Simulation summary

Within DFT-HSE06, a sheet of In2PbF4 (I4/mmm) (3 layers) is found to have an ionization energy of 4.74 eV.
Within LAK, a (010)-oriented surface of monoclinic AgBi₂S₃Cl (#11) (thickness t = 4.0 Å) (remark: doubtful: it includes the strain energy of another functional's geometry) is found to have a surface energy of 0.21 J/m².